Relaxed structures from a DFT study of these cases:
- an O vacancy near the interface of amorphous HfO2 on amorphous InGaZn4O7
- an O vacancy with added F near the interface of amorphous HfO2 on amorphous InGaZn4O7

They can include metastable forms and reference structures, such as a clean host or a free molecule. Learned potentials proposed many of the starting structures, and made any amorphous part.

A periodic cell (FGa11Hf40In11O156Zn44, charge +1), relaxed in r2SCAN:
263
Lattice="11 0 0 0 11 0 0 0 26.5684" pbc="T T T"
O 4.368 8.593 0.184
O 10.929 7.094 0.539
O 2.942 6.453 0.674
O 9.704 9.478 0.833
In 1.421 2.483 0.858
O 6.748 8.95 0.935
Zn 7.327 7.089 1.128
Zn 0.156 10.751 1.062
O 6.164 5.527 1.311
Zn 5.864 1.781 1.452
O 1.265 4.449 1.5
Zn 2.846 8.336 1.501
O 1.853 9.938 1.507
O 5.139 10.966 1.532
In 7.977 10.491 1.575
O 10.825 1.539 2.027
Zn 4.415 5.98 1.992
Zn 3.3 0.041 2.196
Zn 10.148 7.898 2.18
O 7.778 1.43 2.262
O 2.586 1.839 2.494
Zn 5.531 9.113 2.538
O 5.343 3.246 2.563
O 8.866 4.105 2.696
Zn 6.889 4.346 2.717
Ga 9.269 2.341 2.781
O 8.406 7.244 2.79
O 4.234 7.771 2.9
Zn 1.438 5.147 3.253
O 3.422 5.399 3.628
O 7.033 9.954 3.586
Zn 0.953 1.824 3.74
O 0.085 6.489 3.654
In 3.702 3.195 3.757
O 10.249 9.155 3.898
O 3.958 10.562 4.043
In 9.011 5.699 4.141
Zn 5.759 0.22 4.394
O 9.931 1.859 4.517
O 1.688 3.505 4.473
Zn 8.2 8.697 4.49
O 7.052 4.872 4.636
Ga 3.598 7.023 4.625
O 2.172 8.333 4.575
Zn 10.138 10.919 4.717
Ga 0.384 7.933 4.772
O 5.008 2.053 5.04
O 1.238 0.284 5.129
Ga 2.702 10.008 5.2
Zn 6.344 3.357 5.517
O 8.254 7.182 5.691
O 5.023 7.362 5.738
O 10.027 4.946 5.881
Zn 1.024 4.662 5.96
Zn 9.537 3.053 6.118
Zn 6.506 6.127 6.127
O 8.875 10.356 6.08
O 2.353 6.075 6.288
O 5.971 10.829 6.391
O 0.08 7.921 6.581
Ga 1.144 1.332 6.69
O 7.745 2.401 6.73
Zn 4.633 1.3 6.773
Zn 5.334 8.969 6.753
Ga 7.674 0.481 6.908
O 5.341 4.487 6.92
O 3.234 9.46 6.922
O 0.418 2.976 6.972
In 9.452 6.553 7.35
O 2.821 1.109 7.435
Zn 10.177 9.543 7.375
Zn 3.684 5.273 7.482
Zn 1.959 7.653 7.578
O 0.072 0.266 7.755
O 7.615 5.498 8.008
O 6.321 8.319 8.357
O 5.194 2.013 8.515
In 6.575 3.624 8.475
Ga 2.602 10.438 8.506
O 7.705 0.242 8.707
O 9.394 8.366 8.745
Zn 0.585 3.863 8.786
O 10.635 5.557 8.795
O 2.564 4.134 8.894
O 3.487 6.888 8.857
O 1.417 9.053 8.916
Zn 3.281 2.348 9.224
Zn 4.612 8.366 9.445
Zn 5.748 0.488 9.522
Ga 0.155 0.888 9.502
In 6.71 6.431 9.634
O 4.147 10.25 9.621
In 7.721 9.326 9.759
O 1.974 0.763 9.86
O 10.6 2.566 9.866
O 5.343 4.849 10.067
In 3.298 5.499 10.438
In 10.895 8.94 10.399
Zn 8.294 1.278 10.502
O 7.364 3.041 10.489
Ga 10.184 5.895 10.524
O 9.993 10.899 10.49
O 6.032 7.989 10.863
O 8.331 6.055 10.972
O 6.858 10.944 11.003
O 3.983 2.125 11.086
O 0.46 7.07 11.188
Zn 5.565 3.277 11.432
O 8.943 8.749 11.446
In 3.245 0.021 11.544
Zn 10.602 2.569 11.837
Zn 8.355 4.216 11.769
O 10.336 4.508 11.757
O 2.256 4.654 12.05
O 1.525 9.806 11.976
O 3.698 6.911 12.14
Zn 2.046 7.977 12.216
Zn 2.613 2.738 12.372
Ga 5.171 7.978 12.526
Zn 9.119 10.436 12.454
O 9.024 1.485 12.56
Zn 8.233 7.399 12.622
O 4.611 9.735 12.636
Zn 6.211 10.87 12.809
O 0.945 1.875 13.001
Zn 0.573 5.518 12.982
O 5.095 4.114 13.176
O 3.554 0.963 13.504
O 6.281 1.722 13.483
Zn 3.444 5.249 13.575
O 6.456 7.116 13.561
O 8.14 3.977 13.734
O 7.537 9.811 13.702
Zn 0.951 10.825 13.725
O 1.412 7.169 13.848
O 9.459 6.565 13.897
Ga 8.016 2.116 13.994
O 10.193 9.878 14.018
Zn 6.441 5.083 14.074
Zn 10.673 8.023 14.343
O 2.895 3.33 14.417
Hf 4.685 2.342 14.594
O 0.093 4.494 14.588
Zn 4.003 10.339 14.63
Hf 1.044 2.727 14.963
O 4.492 8.373 14.965
O 2.152 9.75 14.999
Hf 9.294 5.124 15.343
Hf 8.529 10.102 15.421
O 3.222 5.843 15.454
Hf 2.536 7.769 15.517
O 0.874 0.842 15.556
O 8.135 1.154 15.628
O 7.136 5.859 15.708
Hf 6.355 7.777 15.665
F 10.139 2.679 15.855
O 4.809 0.823 15.975
O 8.484 8.1 15.971
O 5.094 3.788 16.056
O 0.579 7.991 16.208
O 8.089 3.807 16.404
O 6.623 9.722 16.404
O 10.042 9.991 16.715
O 1.801 3.273 16.825
Hf 1.142 10.312 16.862
Hf 3.354 4.546 16.997
O 9.809 5.915 17.164
O 5.357 6.905 17.217
Hf 8.784 2.174 17.431
Hf 9.99 7.942 17.426
O 2.763 8.753 17.36
Hf 6.59 4.759 17.484
Hf 5.831 0.16 17.565
O 2.021 0.645 18.044
O 10.338 0.978 18.214
O 2.822 6.089 18.243
O 7.71 0.509 18.4
O 10.204 3.467 18.38
Hf 0.96 2.242 18.508
O 7.282 3.046 18.53
O 4.812 4.309 18.495
Hf 4.058 7.741 18.507
O 0.181 9.349 18.686
O 4.87 9.829 18.704
O 7.659 5.919 18.821
O 8.599 8.676 18.796
O 5.13 1.509 19.145
O 2.287 3.726 19.296
Hf 9.52 5.146 19.292
O 0.267 6.812 19.38
Hf 9.43 10.542 19.416
O 5.594 7.441 19.892
Hf 4.161 3.223 20.087
Hf 1.799 5.571 20.12
Hf 7.634 7.708 20.281
Hf 7.192 2.073 20.393
O 2.857 7.54 20.39
Hf 1.035 8.7 20.35
O 2.413 10.221 20.443
Hf 4.35 10.912 20.382
O 0.703 1.943 20.519
O 8.999 1.173 20.612
O 8.586 3.763 20.623
O 10.954 4.644 20.786
O 8.991 6.465 20.985
O 10.908 10.333 21.012
O 3.381 1.56 21.14
O 5.841 3.426 21.148
O 8.438 9.507 21.149
O 6.212 0.407 21.219
O 3.572 4.997 21.178
Hf 10.083 2.709 21.515
Hf 4.723 7.399 21.726
Hf 1.612 0.609 21.812
O 4.645 9.479 21.832
O 10.954 8 22.066
O 6.699 8.072 22.179
O 1.419 5.993 22.281
Hf 10.193 5.865 22.515
O 7.724 2.409 22.642
O 5.789 5.906 22.64
Hf 9.829 9.827 22.766
Hf 6.454 10.115 22.756
O 10.846 1.138 22.881
O 1.771 3.325 22.992
Hf 6.578 4.069 22.995
O 1.751 9.698 22.967
O 10.288 3.883 23.193
Hf 2.999 4.741 23.16
O 3.522 7.241 23.349
O 8.275 5.463 23.477
Hf 1.491 7.719 23.505
O 8.235 10.842 23.5
O 4.643 3.517 23.66
O 2.316 1.015 23.768
O 8.827 8.237 23.761
O 5.692 0.561 24.143
Hf 7.099 7.091 24.098
Hf 0.559 2.443 24.452
O 10.922 6.677 24.47
O 5.949 8.851 24.515
Hf 7.752 1.468 24.644
O 10.825 9.593 24.635
Hf 4.038 1.905 24.852
Zn 9.161 4.09 24.924
O 2.433 5.679 24.886
O 7.211 3.544 24.969
Hf 1.847 10.426 24.988
O 9.55 2.033 25.053
O 5.578 6.086 25.244
O 2.159 8.413 25.3
Hf 3.9 7.154 25.497
O 2.399 2.877 25.62
Hf 9.836 8.095 25.637
O 3.663 0.024 25.737
O 10.991 4.055 25.746
O 8.156 7.034 25.912
O 0.801 0.842 26.038
Hf 5.522 10.147 26.102
O 7.268 0.318 26.268
O 5.152 2.558 26.347
Zn 5.915 4.382 26.265
Hf 1.082 5.61 26.439

A periodic cell (FGa11Hf40In11O156Zn44, charge +1), relaxed in r2SCAN:
263
Lattice="11 0 0 0 11 0 0 0 26.5684" pbc="T T T"
O 4.386 8.56 0.212
O 10.953 7.059 0.547
O 2.96 6.426 0.695
O 9.725 9.444 0.833
In 1.428 2.452 0.871
O 6.763 8.919 0.957
Zn 7.349 7.058 1.138
Zn 0.178 10.715 1.066
O 6.18 5.501 1.311
Zn 5.881 1.762 1.47
O 1.278 4.418 1.521
Zn 2.865 8.304 1.537
O 1.876 9.908 1.513
O 5.16 10.946 1.54
In 8 10.459 1.586
O 10.839 1.504 2.037
Zn 4.435 5.948 2.015
Zn 3.316 0.021 2.198
Zn 10.166 7.864 2.187
O 7.799 1.402 2.262
O 2.6 1.819 2.507
O 5.356 3.231 2.569
Zn 5.547 9.075 2.569
O 8.885 4.078 2.707
Zn 6.909 4.326 2.72
Ga 9.286 2.314 2.795
O 8.425 7.214 2.797
O 4.248 7.735 2.925
Zn 1.446 5.108 3.283
O 3.433 5.364 3.64
O 7.046 9.931 3.593
O 0.098 6.457 3.664
Zn 0.97 1.805 3.752
In 3.717 3.173 3.772
O 10.269 9.126 3.898
O 3.972 10.535 4.038
In 9.032 5.671 4.157
Zn 5.768 0.202 4.394
O 9.953 1.839 4.532
O 1.703 3.474 4.516
Zn 8.22 8.68 4.504
O 7.067 4.862 4.633
O 2.179 8.315 4.575
Ga 3.592 6.982 4.66
Zn 10.165 10.895 4.708
Ga 0.396 7.902 4.782
O 5.029 2.034 5.038
O 1.248 0.263 5.129
Ga 2.712 9.99 5.194
Zn 6.365 3.34 5.51
O 8.277 7.159 5.697
O 5.035 7.355 5.743
O 10.05 4.917 5.906
Zn 1.053 4.625 6.023
O 8.873 10.325 6.045
Zn 6.515 6.12 6.12
Zn 9.556 3.025 6.154
O 2.382 6.074 6.266
O 5.97 10.816 6.389
O 0.086 7.887 6.591
Ga 1.148 1.307 6.696
O 7.751 2.381 6.706
Zn 4.643 1.301 6.78
Zn 5.338 8.96 6.757
Ga 7.681 0.468 6.869
O 5.339 4.487 6.892
O 3.241 9.449 6.918
O 0.425 2.946 7.048
Zn 10.161 9.513 7.342
O 2.832 1.107 7.417
In 9.458 6.512 7.366
Zn 3.688 5.263 7.511
Zn 1.991 7.638 7.569
O 0.082 0.212 7.743
O 7.591 5.515 8.013
O 6.315 8.329 8.377
O 5.18 2.03 8.519
In 6.53 3.66 8.471
Ga 2.602 10.423 8.494
O 7.734 0.221 8.663
O 9.389 8.347 8.736
O 2.565 4.197 8.842
O 10.603 5.495 8.842
Zn 0.489 3.762 8.913
O 3.493 6.905 8.878
O 1.467 8.996 8.928
Zn 3.22 2.381 9.222
Zn 5.782 0.516 9.51
Ga 0.114 0.891 9.487
Zn 4.597 8.389 9.457
In 6.665 6.464 9.629
O 4.174 10.28 9.613
O 10.084 2.39 9.739
O 1.942 0.703 9.794
In 7.732 9.35 9.766
O 5.27 4.919 10.073
Zn 8.358 1.435 10.294
In 10.893 8.891 10.331
O 7.265 3.119 10.478
In 3.202 5.52 10.463
Ga 10.155 5.899 10.554
O 10.115 10.815 10.551
F 1.294 2.952 10.72
O 6.065 8.062 10.889
O 6.96 0.05 10.973
O 8.298 6.099 10.962
O 3.944 2.158 11.084
O 0.472 7.064 11.186
Zn 5.494 3.341 11.402
In 3.263 0.096 11.502
O 8.946 8.767 11.454
Zn 8.298 4.247 11.729
Zn 10.607 2.575 11.835
O 10.287 4.514 11.792
O 1.604 9.869 12.043
O 3.701 7.021 12.136
O 2.232 4.807 12.239
Zn 2.026 8.009 12.211
Zn 2.522 2.837 12.367
Zn 9.109 10.527 12.358
O 9.033 1.563 12.535
Ga 5.16 8.105 12.513
Zn 8.157 7.44 12.588
O 4.622 9.871 12.653
Zn 6.242 10.975 12.745
Zn 0.447 5.601 13.05
O 4.998 4.164 13.156
O 0.899 1.923 13.275
O 3.512 1.122 13.511
O 6.296 1.793 13.477
Zn 3.442 5.435 13.625
O 6.365 7.165 13.612
O 7.485 9.796 13.626
Zn 0.943 10.928 13.608
O 8.06 4.111 13.692
O 9.546 6.642 13.756
Ga 8.033 2.25 13.929
O 1.356 7.308 13.891
O 10.18 10.062 14.037
Zn 6.353 5.108 14.089
Zn 10.623 8.184 14.26
Hf 4.691 2.427 14.56
O 2.917 3.478 14.693
O 10.904 4.449 14.736
Zn 3.947 10.531 14.674
O 4.408 8.608 15.022
Hf 1.026 2.904 15.115
O 1.995 10.203 15.194
Hf 8.464 10.167 15.315
Hf 9.168 5.382 15.358
O 8.263 1.234 15.517
O 3.19 6.097 15.477
Hf 2.468 8.034 15.542
O 7.134 5.87 15.741
Hf 6.296 7.845 15.667
O 8.49 8.092 15.843
O 4.863 0.941 15.989
O 5.241 3.916 15.955
O 0.128 1.448 16.123
O 0.459 8.32 16.151
O 8.393 3.757 16.315
O 6.639 9.777 16.358
Hf 3.45 4.649 16.869
O 9.729 10.149 16.88
Hf 0.816 10.57 16.944
O 1.851 3.458 16.97
O 9.831 6.014 17.177
O 5.327 6.971 17.177
Hf 8.967 2.044 17.344
Hf 9.912 8.022 17.392
O 2.693 8.659 17.436
Hf 6.68 4.604 17.454
Hf 5.838 0.192 17.581
O 2.028 0.71 17.986
O 10.284 3.466 18.212
O 7.351 2.89 18.343
O 2.905 5.995 18.322
O 7.728 0.473 18.436
O 4.865 4.218 18.421
O 10.394 0.944 18.458
Hf 4.045 7.702 18.526
Hf 0.998 2.307 18.557
O 0.128 9.342 18.663
O 4.874 9.831 18.672
O 7.675 5.776 18.795
O 8.516 8.586 18.777
O 5.178 1.492 19.155
Hf 9.574 5.1 19.265
O 0.338 6.794 19.424
O 2.293 3.661 19.496
Hf 9.37 10.465 19.463
O 5.613 7.391 19.894
Hf 4.204 3.215 20.092
Hf 1.835 5.541 20.177
Hf 7.218 1.993 20.298
Hf 7.638 7.631 20.312
Hf 1.045 8.667 20.322
O 8.645 3.615 20.443
O 2.872 7.526 20.432
O 2.42 10.208 20.406
Hf 4.365 10.872 20.385
O 0.676 1.928 20.577
O 8.953 1.039 20.715
O 10.948 4.607 20.786
O 8.997 6.365 20.971
O 10.936 10.286 21.025
O 3.414 1.53 21.125
O 5.922 3.371 21.121
O 8.51 9.381 21.136
O 6.235 0.361 21.218
O 3.67 5.025 21.206
Hf 10.03 2.624 21.566
Hf 4.738 7.331 21.727
Hf 1.621 0.58 21.801
O 4.645 9.437 21.826
O 10.989 7.949 22.06
O 6.704 8.049 22.194
O 1.453 5.936 22.301
Hf 10.232 5.824 22.514
O 7.852 2.427 22.639
O 5.854 5.862 22.638
Hf 9.855 9.787 22.773
Hf 6.417 10.094 22.791
O 10.868 1.072 22.918
O 1.831 3.304 23.029
Hf 6.615 4.017 22.997
O 1.785 9.661 22.963
O 10.329 3.843 23.196
Hf 3.056 4.719 23.187
O 3.557 7.184 23.363
O 8.316 5.422 23.487
Hf 1.525 7.688 23.5
O 8.235 10.797 23.473
O 4.687 3.47 23.654
O 2.345 0.981 23.765
O 8.857 8.191 23.764
O 5.712 0.547 24.14
Hf 7.125 7.055 24.101
Hf 0.602 2.409 24.459
O 10.962 6.642 24.474
O 5.96 8.816 24.537
Hf 7.798 1.423 24.649
O 10.853 9.549 24.634
Hf 4.06 1.873 24.863
Zn 9.193 4.051 24.925
O 2.478 5.63 24.916
O 7.236 3.493 24.971
Hf 1.873 10.393 24.983
O 9.584 1.995 25.067
O 5.6 6.049 25.241
O 2.195 8.381 25.294
Hf 3.925 7.122 25.521
O 2.427 2.833 25.644
Hf 9.864 8.053 25.642
O 3.69 10.986 25.734
O 0.023 4.016 25.756
O 8.176 7.004 25.919
O 0.829 0.804 26.042
Hf 5.542 10.109 26.135
O 7.303 0.269 26.26
Zn 5.941 4.348 26.268
O 5.177 2.526 26.355
Hf 1.111 5.575 26.457

A periodic cell (FGa11Hf40In11O156Zn44, charge +1), relaxed in r2SCAN:
263
Lattice="11 0 0 0 11 0 0 0 26.5684" pbc="T T T"
O 4.381 8.564 0.221
O 10.951 7.068 0.554
O 2.945 6.437 0.704
O 9.721 9.453 0.837
In 1.423 2.457 0.861
O 6.763 8.927 0.958
Zn 7.339 7.063 1.134
Zn 0.178 10.72 1.062
O 6.17 5.504 1.32
Zn 5.876 1.763 1.466
O 1.269 4.422 1.508
Zn 2.848 8.311 1.525
O 5.15 10.947 1.549
O 1.857 9.91 1.563
In 7.998 10.471 1.581
O 10.831 1.515 2.034
Zn 4.427 5.967 2.01
Zn 3.309 0.023 2.21
Zn 10.159 7.88 2.182
O 7.791 1.413 2.261
O 2.591 1.822 2.502
O 5.359 3.221 2.589
Zn 5.541 9.091 2.556
O 8.876 4.092 2.703
Zn 6.901 4.33 2.72
Ga 9.278 2.328 2.78
O 8.415 7.231 2.797
O 4.244 7.753 2.928
Zn 1.442 5.134 3.254
O 3.424 5.381 3.639
O 7.037 9.948 3.599
Zn 0.958 1.808 3.743
O 0.092 6.478 3.666
In 3.7 3.182 3.76
O 10.246 9.146 3.907
In 9.018 5.689 4.146
O 3.959 10.554 4.061
Zn 5.76 0.211 4.404
O 9.93 1.854 4.524
O 1.686 3.489 4.484
Zn 8.204 8.685 4.487
O 7.059 4.868 4.639
Ga 3.589 7.005 4.643
O 2.169 8.327 4.587
Zn 10.131 10.913 4.716
Ga 0.382 7.927 4.78
O 5.002 2.042 5.05
O 1.228 0.276 5.146
Ga 2.694 10.003 5.207
Zn 6.334 3.352 5.499
O 8.256 7.181 5.694
O 5.013 7.351 5.759
O 10.026 4.947 5.894
Zn 1.023 4.656 5.961
Zn 9.53 3.053 6.116
Zn 6.508 6.127 6.121
O 8.869 10.362 6.085
O 2.349 6.075 6.279
O 5.963 10.831 6.408
O 0.074 7.925 6.592
Ga 1.125 1.333 6.699
O 7.735 2.405 6.731
Zn 4.617 1.301 6.782
Zn 5.327 8.97 6.751
Ga 7.67 0.486 6.911
O 5.326 4.483 6.903
O 3.224 9.46 6.932
O 0.406 2.98 6.989
O 2.804 1.112 7.444
In 9.446 6.557 7.357
Zn 10.17 9.555 7.375
Zn 3.685 5.288 7.48
Zn 1.954 7.667 7.573
O 0.037 0.293 7.775
O 7.601 5.509 7.992
In 6.559 3.633 8.45
O 6.307 8.328 8.362
O 5.168 2.027 8.524
Ga 2.592 10.443 8.511
O 7.7 0.259 8.714
O 9.37 8.387 8.748
Zn 0.57 3.877 8.793
O 10.609 5.56 8.82
O 3.46 6.902 8.846
O 2.546 4.147 8.891
O 1.395 9.07 8.915
Zn 3.252 2.357 9.23
Zn 4.593 8.368 9.439
Zn 5.74 0.495 9.506
Ga 0.145 0.915 9.521
In 6.692 6.445 9.614
O 4.142 10.255 9.62
In 7.7 9.348 9.773
O 1.962 0.761 9.869
O 10.653 2.597 9.946
O 5.303 4.884 10.035
In 3.241 5.509 10.43
In 10.857 8.958 10.375
Zn 8.27 1.324 10.503
O 7.336 3.081 10.459
O 9.986 10.931 10.517
Ga 10.18 5.906 10.553
O 6.055 8.02 10.863
O 8.317 6.095 10.958
O 6.837 10.988 11.008
O 3.918 2.155 11.105
O 0.45 7.107 11.17
Zn 5.525 3.308 11.374
In 3.245 0.052 11.54
O 8.936 8.792 11.461
Zn 8.303 4.262 11.76
O 10.306 4.534 11.814
Zn 10.63 2.604 11.922
O 1.521 9.834 11.996
O 2.188 4.697 12.087
O 3.674 6.98 12.054
Zn 2 7.978 12.204
Zn 9.086 10.509 12.438
O 8.997 1.58 12.527
Zn 2.597 2.792 12.462
Ga 5.146 8.038 12.486
Zn 8.164 7.437 12.604
O 4.573 9.78 12.636
Zn 6.157 10.922 12.808
O 5.021 4.102 13.095
Zn 0.416 5.576 13.101
O 0.916 1.892 13.21
O 3.514 1.038 13.528
O 6.277 1.744 13.523
Zn 3.447 5.369 13.491
O 6.368 7.16 13.592
O 7.5 9.831 13.629
Zn 0.943 10.878 13.633
O 8.016 4.101 13.697
O 9.555 6.632 13.764
O 1.381 7.216 13.878
Ga 8.003 2.244 13.962
Zn 6.267 5.091 14.135
O 10.174 10.037 14.055
Zn 10.649 8.162 14.283
O 2.878 3.456 14.5
Hf 4.681 2.405 14.593
O 10.826 4.362 14.722
Zn 3.896 10.485 14.76
Hf 1.031 2.883 15.116
O 4.377 8.614 15.083
O 3.761 6.109 15.246
O 1.976 10.119 15.178
Hf 9.129 5.378 15.371
Hf 8.437 10.126 15.363
O 8.278 1.218 15.53
Hf 2.467 7.805 15.599
O 7.092 5.854 15.749
Hf 6.207 7.811 15.681
O 5.211 3.87 15.939
O 8.472 8.067 15.852
O 4.833 0.922 16.016
O 0.191 1.385 16.082
O 0.432 8.341 16.135
O 8.358 3.749 16.315
F 1.658 6.002 16.381
O 6.612 9.754 16.365
Hf 3.409 4.79 16.83
O 1.993 3.346 16.898
O 9.727 10.14 16.9
Hf 0.841 10.499 16.911
O 9.785 6 17.19
O 5.348 6.986 17.27
Hf 8.946 2.052 17.356
Hf 9.91 8.002 17.392
O 2.692 8.611 17.441
Hf 6.65 4.596 17.466
Hf 5.83 0.188 17.595
O 2.021 0.646 17.995
O 10.321 3.472 18.162
O 7.337 2.879 18.349
O 7.722 0.461 18.438
O 4.839 4.197 18.379
O 10.373 0.967 18.451
Hf 1.025 2.276 18.515
O 3.038 5.993 18.462
Hf 4.06 7.746 18.59
O 0.131 9.325 18.665
O 4.877 9.839 18.704
O 7.665 5.743 18.813
O 8.523 8.575 18.788
O 5.183 1.485 19.169
Hf 9.577 5.082 19.252
O 0.359 6.784 19.43
Hf 9.381 10.464 19.448
O 2.273 3.659 19.474
O 5.631 7.398 19.941
Hf 4.196 3.227 20.061
Hf 1.849 5.536 20.187
Hf 7.217 1.985 20.312
Hf 7.649 7.628 20.326
Hf 1.049 8.661 20.327
O 8.662 3.588 20.417
O 2.431 10.204 20.418
Hf 4.37 10.887 20.41
O 2.875 7.542 20.496
O 0.684 1.912 20.551
O 8.954 1.025 20.723
O 10.947 4.595 20.787
O 9.005 6.35 20.968
O 10.939 10.28 21.02
O 3.41 1.542 21.122
O 5.92 3.382 21.105
O 8.508 9.382 21.145
O 6.237 0.364 21.241
O 3.663 4.992 21.224
Hf 10.049 2.612 21.545
Hf 1.624 0.581 21.791
Hf 4.743 7.348 21.761
O 4.65 9.446 21.855
O 10.985 7.942 22.065
O 6.716 8.048 22.22
O 1.449 5.924 22.317
Hf 10.238 5.808 22.504
O 7.834 2.424 22.633
O 5.846 5.864 22.664
Hf 9.857 9.79 22.768
Hf 6.432 10.086 22.802
O 10.87 1.066 22.912
O 1.816 3.29 23.019
Hf 6.6 4.013 22.99
O 1.777 9.657 22.964
O 10.321 3.828 23.189
Hf 3.046 4.7 23.192
O 3.552 7.184 23.384
O 8.318 5.42 23.487
Hf 1.522 7.685 23.499
O 8.242 10.801 23.485
O 4.683 3.458 23.656
O 2.351 0.977 23.76
O 8.855 8.197 23.777
Hf 7.131 7.048 24.113
O 5.709 0.537 24.156
Hf 0.592 2.405 24.453
O 10.966 6.64 24.487
Hf 7.793 1.428 24.647
O 5.959 8.812 24.55
O 10.85 9.556 24.637
Hf 4.055 1.865 24.866
Zn 9.185 4.053 24.915
O 2.485 5.619 24.928
O 7.226 3.494 24.969
Hf 1.865 10.392 24.971
O 9.578 1.994 25.069
O 5.6 6.055 25.263
O 2.187 8.383 25.3
Hf 3.921 7.123 25.527
O 2.42 2.832 25.633
Hf 9.865 8.058 25.64
O 0.016 4.017 25.749
O 3.679 10.984 25.744
O 8.182 6.999 25.93
O 0.827 0.802 26.042
Hf 5.536 10.112 26.132
O 7.291 0.283 26.268
Zn 5.933 4.348 26.267
O 5.161 2.533 26.365
Hf 1.097 5.582 26.443
